bare Cu(111) versus amorphous HfO2 with 6.7 OH per nm², initial uptake of tetrakis(tert-butoxo)hafnium after the inhibitor 3-hexyne (100 Pa; a full layer wherever it stays), precursor at 10 Pa by transition-state theory on rev-vdW-DF2//r2SCAN+rVV10 (no better than guessing on published processes) (remark: this method missed its lab check on sticking probabilities; first steps on ideal surfaces, not a film's selectivity; one patch of a glass that a learned potential made; this approach missed its lab check on selectivity; uptake on Cu(111) is rough) -> log10 of the uptake rate on Cu(111) over that on HfO2 (150 °C) -5.1, log10 of the uptake rate on Cu(111) over that on HfO2 (250 °C) -25.0